- cubic Zr6ZnSn (space group Pm-3): linear response in r2SCAN EPC constant λ calculated with r2SCAN 0.68
- tetragonal NaPtGe3 (space group I4mm): linear response in r2SCAN EPC constant λ calculated with r2SCAN 0.93